{"formula": "H_i defect in amorphous In-Ga-Zn oxide, cation ratio In:Ga:Zn = 3:1:2", "case": "sample #2, 168 atoms", "xc": "r2SCAN + transition-state theory", "remark": "a learned potential made the glass; the activation energy is too high, to judge by measurements", "activation energy of the defect's diffusivity (charge +1, 100 to 400 °C) [eV]": 1.62, "log10 of the diffusivity's Arrhenius prefactor in cm²/s (charge +1, 100 to 400 °C)": -1.3}